First-principles data

We ran PET-OMat-S (machine-learned potential) on TiRuNiSi3 in R3m and found that its lowest optical phonon at the zone centre (negative if imaginary) is 121.0 cm⁻¹. We ran PET-OMat-S (machine-learned potential) on Mn3PtPdNi7 in Fmmm and found that its lowest optical phonon at the zone centre (negative if imaginary) is 88.18 cm⁻¹. We ran rVV10 on C10H12Br2CuN4O2 in P-1 (at p = 1 GPa) and found that its lowest optical phonon at the zone centre (negative if imaginary) is 44.68 cm⁻¹. We ran rigid-ion Morse (force field) on Sr4SnGeO8 in Cmmm and found that its lowest optical phonon at the zone centre (negative if imaginary) is 97.31 cm⁻¹. When GaAl3P4 in Pmm2 (+0.75% (100) biaxial strain) is calculated with GGA-PBEsol, the lowest optical phonon at the zone centre (negative if imaginary) is 99.41 cm⁻¹, the mean electronic relative permittivity is 8.918 and the long-wavelength refractive index (mean over directions) is 2.986. When Ti2MoGe2Si4 in C222 is calculated with PET-OMAD-S (machine-learned potential), the lowest optical phonon at the zone centre (negative if imaginary) is 126.6 cm⁻¹. We ran PET-MAD-S 1.6 (machine-learned potential) on InGa3B3As7 in R3m and found that its lowest optical phonon at the zone centre (negative if imaginary) is 33.97 cm⁻¹. When In6NSb5 in Pmmm is calculated with PET-OMat-S (machine-learned potential), the lowest optical phonon at the zone centre (negative if imaginary) is -214.3 cm⁻¹. When Pb4ZnSeTe4 in Cm is calculated with GGA-PBEsol, the lowest optical phonon at the zone centre (negative if imaginary) is 23.70 cm⁻¹. When Ge7Si in P-4m2 (uniaxial strain ε = -1% along [100]) is calculated with PET-OMAD-S (machine-learned potential), the lowest optical phonon at the zone centre (negative if imaginary) is 67.55 cm⁻¹. We ran PET-MAD-S 1.6 (machine-learned potential) on Sr4In2Zn6Sn3Ge5 in Fmm2 and found that its lowest optical phonon at the zone centre (negative if imaginary) is 32.97 cm⁻¹. When Ni4Pt3 in Imm2 is calculated with PET-OMat-S (machine-learned potential), the lowest optical phonon at the zone centre (negative if imaginary) is 57.35 cm⁻¹. We ran GGA-PBEsol on RuCo2NiSi2 in P3m1 and found that its lowest optical phonon at the zone centre (negative if imaginary) is 155.7 cm⁻¹. We ran SevenNet-0 (machine-learned potential) on Ir3AgCu4 in Cm and found that its lowest optical phonon at the zone centre (negative if imaginary) is 42.22 cm⁻¹. When CaLiP in P63/mmc is calculated with PET-OMat-S (machine-learned potential), the lowest optical phonon at the zone centre (negative if imaginary) is 97.31 cm⁻¹. When Co3NP in Cmcm is calculated with MACE-MPA-0 (machine-learned potential), the lowest optical phonon at the zone centre (negative if imaginary) is 18.40 cm⁻¹. We ran PET-OMat-S (machine-learned potential) on V4FeTe4 in I4/m and found that its lowest optical phonon at the zone centre (negative if imaginary) is 64.98 cm⁻¹. We ran GGA-PBEsol on Rb2SiH5F in I4mm and found that its lowest optical phonon at the zone centre (negative if imaginary) is 77.99 cm⁻¹. We ran GFN1-xTB (tight binding) on In4GaScN6 in P3 and found that its lowest optical phonon at the zone centre (negative if imaginary) is 70.71 cm⁻¹. When La2Ru3CoGa4 in P-4m2 is calculated with HSE06, the lowest optical phonon at the zone centre (negative if imaginary) is 55.26 cm⁻¹. We ran PET-OMat-S (machine-learned potential) on CGe11Si2 in R3m and found that its lowest optical phonon at the zone centre (negative if imaginary) is 38.18 cm⁻¹. We ran PET-OMat-S (machine-learned potential) on TiCo7 in P-6m2 and found that its lowest optical phonon at the zone centre (negative if imaginary) is 115.0 cm⁻¹. When GaB3NPAs2 in Cm is calculated with PET-OMAD-S+D3(BJ) (machine-learned potential), the lowest optical phonon at the zone centre (negative if imaginary) is 165.2 cm⁻¹. When PtSeO4 in Cmcm is calculated with CHGNet 0.3.0 (machine-learned potential), the lowest optical phonon at the zone centre (negative if imaginary) is 72.71 cm⁻¹. We ran SevenNet-l3i5 (machine-learned potential) on RuNiAu5Al in Pmm2 and found that its lowest optical phonon at the zone centre (negative if imaginary) is 46.89 cm⁻¹. We ran SevenNet-0 (machine-learned potential) on Li2Ga2Se3Te in C2 and found that its lowest optical phonon at the zone centre (negative if imaginary) is 51.15 cm⁻¹. We ran PET-OMAD-S (machine-learned potential) on LiAlS2 (lithium aluminum disulfide) in I-42d and found that its lowest optical phonon at the zone centre (negative if imaginary) is 127.2 cm⁻¹. We ran GGA-PBEsol on RbMnBiCl6 in P312 and found that its lowest optical phonon at the zone centre (negative if imaginary) is 30.75 cm⁻¹. When Nb2NiAl3 in R-3m is calculated with MACE-MPA-0 (machine-learned potential), the lowest optical phonon at the zone centre (negative if imaginary) is 103.8 cm⁻¹. When FeCoGa in I4mm is calculated with SevenNet-0 (machine-learned potential) (remark: doubtful: it relaxed to a cell whose proportions differ from the given one's by over 8%), the lowest optical phonon at the zone centre (negative if imaginary) is 152.8 cm⁻¹. We ran SevenNet-l3i5 (machine-learned potential) on BaYbCu2Se2F2 in P4mm and found that its lowest optical phonon at the zone centre (negative if imaginary) is 37.97 cm⁻¹. When wurtz-stannite Ag2CdSiS4 is calculated with PET-OMAD-S (machine-learned potential), the lowest optical phonon at the zone centre (negative if imaginary) is 34.59 cm⁻¹.